Computed values

Task: estimate the r²SCAN result for NbFe [R-3m].
Answer: closest Fe–Fe contact distance 2.44 Å, closest Nb–Nb contact distance 2.55 Å and shortest Nb–Fe bond length 2.59 Å

Task: estimate the r²SCAN result for Ca2Pd3Ga2 [C2/m].
Answer: shortest Pd–Ga bond length 2.52 Å and shortest Ca–Ga bond length 2.99 Å

Q: What does r2SCAN+rVV10 give for C16H32CoN6O14 [P-1]?
A: The shortest H–O bond length is 0.97 Å, the shortest H–C bond length is 1.08 Å, the shortest C–O bond length is 1.25 Å, the closest N–N contact distance is 1.31 Å, the shortest N–C bond length is 1.36 Å and the shortest Co–O bond length is 2.07 Å.

Q: What does r²SCAN give for Pd<sub>6</sub>Ag<sub>5</sub>S [Immm]?
A: The shortest Pd–S bond length is 2.40 Å and the shortest Pd–Ag bond length is 2.71 Å.

Q: What does r2SCAN+rVV10 give for C3H10BaNO9P3 [P-1]?
A: The shortest O–H bond length is 1.01 Å, the shortest N–H bond length is 1.03 Å, the shortest C–H bond length is 1.09 Å, the shortest P–O bond length is 1.49 Å and the shortest Ba–O bond length is 2.68 Å.

Task: estimate the r2SCAN+U+rVV10 result for Mn3Ga2Br8 [C2/m].
Answer: shortest Mn–Br bond length 2.65 Å and shortest Ga–Br bond length 2.97 Å

Q: What does r²SCAN give for BaSrInNbO<sub>6</sub> [F-43m]?
A: The shortest Nb–O bond length is 1.98 Å, the shortest In–O bond length is 2.14 Å, the shortest Ba–O bond length is 2.92 Å and the shortest Sr–O bond length is 2.92 Å.

Task: estimate the r²SCAN result for MnPtAuZn [I-4m2].
Answer: shortest Mn–Au bond length 2.72 Å, shortest Mn–Pt bond length 2.72 Å and shortest Pt–Zn bond length 2.72 Å

Q: What does r2SCAN+rVV10 give for Ba<sub>2</sub>Rh [C2/m]?
A: The closest Rh–Rh contact distance is 2.67 Å and the shortest Ba–Rh bond length is 2.97 Å.

Q: What does r²SCAN give for Ti<sub>2</sub>Fe<sub>4</sub>GaAl [P4/mmm]?
A: The shortest Fe–Al bond length is 2.52 Å, the shortest Ti–Fe bond length is 2.52 Å and the shortest Fe–Ga bond length is 2.53 Å.

Q: What does r2SCAN+rVV10 give for Bi2Na3Se6U [C2/m]?
A: The shortest Bi–Se bond length is 2.95 Å, the shortest U–Se bond length is 2.95 Å and the shortest Na–Se bond length is 2.99 Å.

Task: estimate the r2SCAN+rVV10 result for NdTbH2I4 [P-6m2].
Answer: shortest Nd–H bond length 2.34 Å, shortest Tb–H bond length 2.34 Å, shortest Tb–I bond length 3.14 Å and shortest Nd–I bond length 3.20 Å

Q: What does r²SCAN give for V<sub>2</sub>CSb [R-3m]?
A: The shortest V–C bond length is 2.06 Å and the shortest V–Sb bond length is 2.88 Å.

Q: What does r²SCAN give for Cu<sub>2</sub>NiTi<sub>3</sub>S<sub>8</sub> [R-3m]?
A: The shortest Cu–S bond length is 2.25 Å, the shortest Ni–S bond length is 2.41 Å and the shortest Ti–S bond length is 2.43 Å.

Task: estimate the r²SCAN result for MnGa<sub>6</sub> [P2<sub>1</sub>/m].
Answer: shortest Mn–Ga bond length 2.45 Å and closest Ga–Ga contact distance 2.58 Å

Q: What does r²SCAN give for Ta<sub>3</sub>Mn<sub>2</sub> [P4/mmm]?
A: The shortest Ta–Mn bond length is 2.64 Å and the closest Ta–Ta contact distance is 2.87 Å.

Task: estimate the r²SCAN result for MgGaAl<sub>4</sub> [Cmmm].
Answer: closest Al–Al contact distance 2.81 Å and shortest Mg–Ga bond length 2.84 Å

Q: What does r²SCAN give for Zr<sub>5</sub>BBi<sub>3</sub> [P6<sub>3</sub>/mcm]?
A: The shortest Zr–B bond length is 2.46 Å, the closest Zr–Zr contact distance is 2.94 Å and the shortest Zr–Bi bond length is 3.01 Å.

Q: What does r2SCAN+U give for ZnMnSiO5 [P-1]?
A: The shortest Si–O bond length is 1.60 Å, the shortest Mn–O bond length is 1.85 Å and the shortest Zn–O bond length is 1.93 Å.

Task: estimate the r²SCAN result for Y3Cu4Au2 [C2/m].
Answer: closest Cu–Cu contact distance 2.39 Å, shortest Cu–Au bond length 2.56 Å and shortest Y–Cu bond length 2.97 Å

Task: estimate the r²SCAN result for Ti<sub>8</sub>FeAu<sub>3</sub> [P4/mmm].
Answer: shortest Ti–Fe bond length 2.57 Å, closest Ti–Ti contact distance 2.81 Å and shortest Ti–Au bond length 2.84 Å

Q: What does r²SCAN give for ZrNb<sub>2</sub>B<sub>4</sub> [Immm]?
A: The closest B–B contact distance is 1.86 Å, the shortest Nb–B bond length is 2.41 Å and the shortest Zr–B bond length is 2.50 Å.

Task: estimate the r²SCAN result for F6LiTiTl [P312].
Answer: shortest Ti–F bond length 1.88 Å, shortest Li–F bond length 2.02 Å and shortest Tl–F bond length 2.79 Å

Q: What does r²SCAN give for Au5Zn2 [C2/c]?
A: The shortest Au–Zn bond length is 2.70 Å.

Task: estimate the r²SCAN result for Cr<sub>2</sub>S<sub>3</sub> [P2<sub>1</sub>/m].
Answer: shortest Cr–S bond length 2.33 Å

Q: What does r²SCAN give for Zr<sub>6</sub>IrPt [I4/mmm]?
A: The shortest Zr–Ir bond length is 2.86 Å, the shortest Zr–Pt bond length is 2.86 Å and the closest Zr–Zr contact distance is 3.12 Å.

Q: What does r²SCAN give for Pt<sub>2</sub>RhIn [P4/mmm]?
A: The closest Pt–Pt contact distance is 2.78 Å and the shortest Rh–In bond length is 2.78 Å.

Task: estimate the r2SCAN+rVV10 result for NaReBr<sub>6</sub> [C2/m].
Answer: shortest Re–Br bond length 2.45 Å and shortest Na–Br bond length 2.86 Å

Q: What does r²SCAN give for Mg3Rh5Si6 [Pmmn]?
A: The shortest Rh–Si bond length is 2.37 Å, the shortest Mg–Si bond length is 2.67 Å and the shortest Mg–Rh bond length is 2.70 Å.

Q: What does r2SCAN+rVV10 give for CH6Cl6N3Sb [P21/c]?
A: The shortest N–H bond length is 1.01 Å, the shortest C–N bond length is 1.33 Å and the shortest Sb–Cl bond length is 2.38 Å.

Task: estimate the r2SCAN+rVV10 result for Cs<sub>3</sub>La<sub>2</sub>DySe<sub>6</sub> [C2/m].
Answer: shortest Dy–Se bond length 2.90 Å, shortest La–Se bond length 3.02 Å and shortest Cs–Se bond length 3.57 Å

Task: estimate the r²SCAN result for Sc<sub>8</sub>CTe<sub>3</sub>Se<sub>3</sub> [R-3m].
Answer: shortest Sc–C bond length 2.27 Å, shortest Sc–Se bond length 2.64 Å and shortest Sc–Te bond length 2.95 Å